First-principles data

We ran r²SCAN on glassy As6Se87Te7 (remark: a learned potential made the glass) and found that its static dielectric constant is 9.037.
When magnesium ferrite in C2/m, No. 12 is calculated with r2SCAN+SOC, the orbital moments (spins along [1 0.75 0.15], Fe) is 0.016 μB and the orbital moments (spins along [0.16 0.37 1], Fe) is 0.016 μB.